Computed values

The (100) surface of TiFeSb (F-43m) was studied in r2SCAN, where its specific surface energy equals 1.60 J m⁻².